Calculated properties

Zn2HgCdS4 (Cm), (010) surface plane, 5.9 Å thick film | r2SCAN meta-GGA | E_vac − E_VBM: 6.24 eV
MgGaAlO4 (R3m), (11-20) surface plane, 7.9 Å thick film | HSEsol | E_vac − E_VBM: 6.98 eV
Na4SnS4 (P-421c), (001) surface, 10.5 Å film | GGA-PBE | E_vac − E_VBM: 5.88 eV
aluminum arsenide, (110) surface plane, 14.1 Å thick film | HSE06@PBE | E_vac − E_VBM: 5.74 eV; vs experimental value: AlAs (F-43m): ionisation energy 6 eV
CdBrI (P3m1), 2D sheet, 2-layer slab | PBE+D3 (remark: doubtful) | E_vac − E_VBM: 6.54 eV
Hf2In2O7 (C2/m), (010) surface plane, 4.5 Å thick film | GGA-PBE | E_vac − E_VBM: 6.49 eV
tin(IV) fluoride (I4/mmm), 2D sheet, 3-layer slab | PBE+D3(BJ) | E_vac − E_VBM: 10.65 eV
Pt2SSe3 (Pm), 2D sheet, 1 layer thick | optB88-vdW (remark: doubtful) | E_vac − E_VBM: 5.79 eV